{"compound": "B2HoSiW", "space_group": "P21/m", "method": "r²SCAN", "D_calc [g/cm^3]": 10.22, "formation energy with respect to competing phases [meV/atom]": 51, "density of states at the Fermi energy [per eV per atom]": 0.30}
{"compound": "NbRh5", "space_group": "P-62m", "system": "(10-10) facet", "method": "GGA-PBE", "surface formation energy [J/m²]": 2.47}
{"compound": "sample of ZnTe grown at 1000 °C (anion share 0.4) with 10^20.7 Li and 10^20.6 Al dopant atoms per cubic centimeter", "method": "VASP (PBEsol with hybrid band edges)", "log₁₀ of the free-hole density n_h in cm⁻³": 17.43, "log10 of the solid solubility limit in atoms/cm³": 21.17, "solute supersaturation Δμ [eV]": -0.127}
{"compound": "Os3Re/Re/Ru(0001), 400 °C, 100 Pa", "method": "VASP (RPBE)", "remark": "counted from water less hydrogen", "ΔE_O [eV]": -0.39}
{"compound": "IrMnSi2Sr2", "space_group": "P-4m2", "method": "a learned potential, on slabs that it relaxed and DFT didn't", "average surface energy of the equilibrium crystal shape from slabs relaxed with a machine-learned potential rather than DFT [J/m²]": 0.73, "area fraction of the dominant facet family in the Wulff shape (MLIP-relaxed slabs, no DFT relaxation) [%]": 51, "flatness of the equilibrium crystal shape from slabs relaxed with a machine-learning potential rather than DFT": 2.8, "elongation of the Wulff construction from slabs optimized with a machine learning interatomic potential but not with DFT": 1, "sphericity of the equilibrium crystal shape from slabs relaxed with a machine-learning potential rather than DFT": 0.80}
{"compound": "BaGa4Y", "space_group": "P6/mmm", "method": "GGA-PBE", "formation energy per atom [eV/atom]": -0.56}
{"compound": "+0.36%-strained Si with [B] = 9 × 10¹⁴ cm⁻³", "method": "VASP (PBEsol)", "BE [meV]": 35.5, "RMS radius [nm]": 2.98, "carrier freezeout temperature (T_fo) [K]": 67.9}
{"compound": "GeLaPd", "space_group": "Imm2", "method": "r²SCAN", "D_calc [g/cm^3]": 7.95, "formation energy with respect to competing phases [meV/atom]": 16, "cohesion energy [eV/atom]": 4.97, "density of states at the Fermi energy [per eV per atom]": 0.35}
{"compound": "SrPd2Ge2", "space_group": "I4/mmm", "method": "r2SCAN+rVV10", "D_calc [g/cm^3]": 7.56, "formation energy with respect to competing phases [meV/atom]": -33, "cohesion energy [eV/atom]": 4.53, "density of states at the Fermi energy [per eV per atom]": 0.54}
{"compound": "SmPt2Si2", "space_group": "P4/nmm", "system": "(100) surface", "method": "RPBE", "ΔE_CH3* (RPBE) [eV]": 0.67, "DFT-RPBE adsorption energy E_ads of C [eV]": 2.59, "RPBE adsorption energy of C relative to that of CH3 [eV]": 1.92}
{"compound": "bismuth oxyselenide", "space_group": "I4/mmm", "system": "(001) facet", "method": "HSE06, with the vacuum from r2SCAN+rVV10", "IP_HSE06 [eV]": 5.69, "electron affinity (EA) from the HSE06 hybrid functional [eV]": 4.55, "expt.": "Bi2O2Se (I4/mmm): ionisation energy 5.1 eV (n-type, valence band level)"}
{"compound": "Ni4Si3", "space_group": "Immm", "method": "r²SCAN", "formation energy per atom [eV/atom]": -0.39}
{"compound": "Cd2O3Tl2", "space_group": "C2/m", "method": "r2SCAN+rVV10", "cell volume per atom [Å^3/atom]": 17.7}
{"compound": "Pb4Pt", "space_group": "P4/nbm", "system": "(001) facet", "method": "GGA-PBE", "surface formation energy [J/m²]": 0.19}
{"compound": "CsPb2Pd2", "space_group": "I4/mmm", "method": "r²SCAN", "cell volume per atom [Å^3/atom]": 31.3}
{"compound": "CuGaPt2", "space_group": "P4/mmm", "system": "(102) facet", "method": "r²SCAN", "surface formation energy [J/m²]": 1.37}
{"compound": "B2 ZnZr", "method": "r2SCAN+rVV10", "net magnetic moment μ [μB per atom]": 0.00}
{"compound": "Ir2Ru", "space_group": "P63/mmc", "method": "r²SCAN", "cell volume per atom [Å^3/atom]": 14.0}
{"compound": "B4Ir4Pr", "space_group": "P42/n", "system": "H interstitial", "method": "r²SCAN", "remark": "4f moments left out", "H–host binding energy for a single guest atom [eV]": -0.75, "volume change on inserting one H atom [Å³]": 3.0, "H-induced change in net cell magnetic moment (one atom added) [Bohr magnetons]": 0.00}
{"compound": "beryllium aluminum silicate", "space_group": "P6/mcc", "system": "neutral vacant Si site", "method": "r²SCAN", "change in total supercell magnetisation on introducing a vacancy [Bohr magnetons]": 0.00}
{"compound": "Sr3Sc2O5Cl2", "space_group": "I4/mmm", "method": "r2SCAN+rVV10", "formation energy per atom [eV/atom]": -3.44}
{"compound": "H6KNaSi", "space_group": "F-43m", "method": "r²SCAN", "theoretical minimum direct band gap [eV]": 2.66}
{"compound": "Cl3IZr4", "space_group": "Pm", "method": "optB86b-vdW", "layer exfoliation energy [meV/Å²]": 18.3}
{"compound": "SbTiZr", "space_group": "I4/mmm", "method": "r²SCAN", "cell volume per atom [Å^3/atom]": 20.6}